Compound; Case; Method; Binding energy of the complex (Si_Hf⁰ + H_i¹⁺ → (Si_Hf–H_i)¹⁺, positive means attraction) [eV]; Binding energy of the complex (Si_Hf⁰ + H_i¹⁻ → (Si_Hf–H_i)¹⁻, positive means attraction) [eV]
ferroelectric orthorhombic HfO2; H_i-Si_Hf pair; DFT-HSE06; 0.82; 1.59